DFT results

| Crystal | Symmetry | Theory | Result |
|---|---|---|---|
| Hf1 Se1 Te1 | C2/m, monoclinic | r²SCAN+rVV10 | field gradient Vzz (Hf) -6.75 ×10²¹ V/m²; field gradient's asymmetry (Hf) 0.17; quadrupole coupling size (Hf) 550 MHz; highest NQR line (Hf) 118 MHz; field gradient Vzz (Te) -3.92 ×10²¹ V/m²; field gradient's asymmetry (Te) 0.57 |
| Bi2 Sc5 Sn2 | Cmce, orthorhombic | r2SCAN meta-GGA | states at the Fermi level 0.61 per eV per atom |
| In1 La2 Pd4 Zn3 | P4̄m2, tetragonal | r2SCAN meta-GGA | colour CIELAB (L*) 80; colour CIELAB (a*) 0.00; colour CIELAB (b*) 7; colour CIELAB (C*) 7 |
| Ca1 Cr1 O7 P2 | P1̄, triclinic | r²SCAN+U | effective density of valence states at 300 K 1.4e+21 per cm³; distance to the next valence band of its spin 0.01 eV; distance to the valence top of the other spin 2.71 eV |
| Al3 O20 P6 Rb1 | C222₁, orthorhombic | HSE06 hybrid DFT | computed band gap 7.55 eV |
| Fe3Ge2O8 | P21/c | r²SCAN+U | hole mass (at 14° from c) 32 m_e |
| Co3 O20 P6 | C222₁, orthorhombic | r²SCAN+U shifted to the HSE06 gap | computed onset above band gap 0.05 eV; onset of direct absorption at 10 per μm 1.65 eV; direct absorption at 589 nm 19 per μm; efficiency of an ideal solar cell 0.5 μm thick by direct absorption 29.9 % |
| K₂Co(H₂P₂O₇)₂·2H₂O | P1̄, triclinic | r²SCAN+U | bulk modulus 25 GPa |
| Fe2TiSb | Fm-3m | r2SCAN meta-GGA | colour CIELAB (L*) 75; colour CIELAB (a*) 1; colour CIELAB (b*) -4; colour CIELAB (C*) 4 |
| Cs2CuF8 | C2/m | HSE06 hybrid DFT | sizes of the largest moments within atomic spheres (Cu) 0.53 μB; sizes of the largest moments within atomic spheres (F) 0.21 μB |
| LaTaN3 | C2/m | r2SCAN meta-GGA | electrons per atom (filled shells, La 5d) 1.4; band centre from the valence band top (filled shells, La 5d) -2.92 eV; electrons per atom (filled shells, La 4f) 0.2; band centre from the valence band top (filled shells, La 4f) -1.83 eV; electrons per atom (filled shells, Ta 5d) 2.8; band centre from the valence band top (filled shells, Ta 5d) -3.79 eV |
| Ir2 Mg1 Si2 Zn3 | P3m1, trigonal | r2SCAN meta-GGA | field gradient Vzz (Mg) -0.66 ×10²¹ V/m²; field gradient's asymmetry (Mg) 0.00; quadrupole coupling size (Mg) 3.17 MHz; highest NQR line (Mg) 0.950 MHz |
| C₂H₁₀BGa | P2₁2₁2₁, orthorhombic | r²SCAN+rVV10 | quadrupole coupling size (B) 0.936 MHz; highest NQR line (B) 0.475 MHz |
| I1 Nd1 O6 Sr1 | P3̄1c, trigonal | r2SCAN meta-GGA | electron mass (in the ab plane) 0.68 m_e; electron mass (along c) 0.81 m_e |
| Ag1 Cl6 In1 Rb2 | R3̄, rhombohedral | HSE06 hybrid DFT | computed least direct gap 2.61 eV; computed band gap with spin-orbit coupling 2.58 eV |
| Ce1 Cl6 Pt1 | C2/m, monoclinic | r²SCAN+rVV10 | band centre from the valence band top (filled shells, Cl 3p) -2.72 eV |